Calculated properties

formula; space group; method; K_0 [GPa]
GaInMgO4; Imma, orthorhombic; r2SCAN; 176
Ca3O14Si4V2; C2/c, monoclinic; r2SCAN+U; 107
IrNi5; C2/m, monoclinic; r2SCAN; 236
NdNiGe3; Cmmm; r2SCAN+rVV10; 107